Q: What does HISS+SOC give for hexagonal Hf4AlSiC2 (P-6m2, no. 187) (in the Ti4AlSiC2 lattice)?
A: The calculated energy gap is 0.00 eV.